Simulation summary

Calculations on Bi₂Pd [I4/mmm] (-3.6% uniaxial strain along [110]) with DFT-LDA yield a lowest optical phonon at the zone centre (negative if imaginary) of 34.43 cm⁻¹. With PET-OMat-S (machine-learned potential), we obtain for YRu₂Si₂ [I4/mmm] (at 4 GPa) a lowest optical phonon at the zone centre (negative if imaginary) of 143.1 cm⁻¹. With DFT (PBE), we obtain for TiMo [Cmmm] (-1.6% uniaxial strain along [010]) a lowest optical phonon at the zone centre (negative if imaginary) of 164.8 cm⁻¹. With DFT (PBE), we obtain for a 2D slab of WSeTe (+2.4% biaxial strain in its plane) a lowest optical phonon at the zone centre (negative if imaginary) of 134.2 cm⁻¹. With DFT (PBE), we obtain for Sr₂ZrPbO₆ [P4/mmm] a lowest optical phonon at the zone centre (negative if imaginary) of -49.21 cm⁻¹. With MACE-MPA-0 (machine-learned potential), we obtain for WMoRh₆ [P6̄m2] a lowest optical phonon at the zone centre (negative if imaginary) of 103.6 cm⁻¹. With PET-OMat-S (machine-learned potential), we obtain for VRuSi [P-62m] a lowest optical phonon at the zone centre (negative if imaginary) of 47.44 cm⁻¹. With DFT (PBE), we obtain for ZnGeN₂ [R3m] (on the lattice of ZnSiN2) a lowest optical phonon at the zone centre (negative if imaginary) of 108.6 cm⁻¹. Calculations on Ga₃P₂As [P3m1] (+1.5% uniaxial strain along [0001]) with GFN1-xTB (tight binding) yield a lowest optical phonon at the zone centre (negative if imaginary) of 54.74 cm⁻¹. With SevenNet-l3i5 (machine-learned potential), we obtain for Ta2WCrP4 [P3m1] a lowest optical phonon at the zone centre (negative if imaginary) of 83.30 cm⁻¹. With DFT-LDA, we obtain for CaFCl [P4/nmm] (-1.5% biaxial strain in the (001) plane) a lowest optical phonon at the zone centre (negative if imaginary) of 154.5 cm⁻¹, a mean electronic relative permittivity of 3.268, a long-wavelength refractive index (mean over directions) of 1.808 and a birefringence (extraordinary less ordinary index) of -0.035. Experimentally, unstrained CaFCl (rorisite, P4/nmm) has a refractive index of 1.668 (at 589 nm, in the basal plane). Calculations on Mg₄SSeTe₂ [P3m1] with MACE-MPA-0 (machine-learned potential) yield a lowest optical phonon at the zone centre (negative if imaginary) of 31.04 cm⁻¹. With SevenNet-0 (machine-learned potential), we obtain for PdNiGeSi [Pm] a lowest optical phonon at the zone centre (negative if imaginary) of 72.74 cm⁻¹. With DFT (PBE), we obtain for a 2D slab of InS a lowest optical phonon at the zone centre (negative if imaginary) of 42.54 cm⁻¹. Calculations on Au₃Bi₃In₂Sn [P3m1] with SevenNet-0 (machine-learned potential) yield a lowest optical phonon at the zone centre (negative if imaginary) of 20.27 cm⁻¹. Calculations on CdO [Fm-3m] (+1.6% uniaxial strain along [110]) with PET-OMat-S (machine-learned potential) yield a lowest optical phonon at the zone centre (negative if imaginary) of 214.2 cm⁻¹. With MACE-MPA-0 (machine-learned potential), we obtain for LuZrNO₂ [Pmma] a lowest optical phonon at the zone centre (negative if imaginary) of -339.1 cm⁻¹. Calculations on Ga₂Al₃N₄As [Imm2] with MACE-MPA-0 (machine-learned potential) yield a lowest optical phonon at the zone centre (negative if imaginary) of 87.09 cm⁻¹. Calculations on WCrSe4 [P-6m2] with rev-vdW-DF2 yield a lowest optical phonon at the zone centre (negative if imaginary) of 23.75 cm⁻¹. Calculations on NbTaC2 [R3m] with PET-OMAD-S (machine-learned potential) yield a lowest optical phonon at the zone centre (negative if imaginary) of 101.1 cm⁻¹. With DFT (PBEsol), we obtain for MgIn₂HfO₆ [P3̄m1] (+2.25% uniaxial strain along [11-20]) a lowest optical phonon at the zone centre (negative if imaginary) of 65.08 cm⁻¹, a mean electronic relative permittivity of 4.896 and a long-wavelength refractive index (mean over directions) of 2.213. Calculations on MoWS₄ [P6̄m2] with GFN1-xTB (tight binding) (remark: doubtful: it relaxed to a cell whose proportions differ from the given one's by over 8%) yield a lowest optical phonon at the zone centre (negative if imaginary) of 22.72 cm⁻¹. With DFT (PBE), we obtain for Na₃VO₄ [I4̄2m] a lowest optical phonon at the zone centre (negative if imaginary) of 136.2 cm⁻¹, a mean electronic relative permittivity of 2.644, a long-wavelength refractive index (mean over directions) of 1.626 and a birefringence (extraordinary less ordinary index) of -0.003. Calculations on tetragonal BaTiO3 [P4mm] (-1.5% biaxial strain in the (100) plane) with SevenNet-0 (machine-learned potential) yield a lowest optical phonon at the zone centre (negative if imaginary) of -164.6 cm⁻¹.